According to r2SCAN+SOC, Hf₄Ta₄TeSe₃ in I4mm (remark: doubtful: it includes the strain energy of another functional's geometry) has an enthalpy of mixing ΔH_mix from the P4/nmm end members HfTaSe and HfTaTe of 0.867 meV per atom.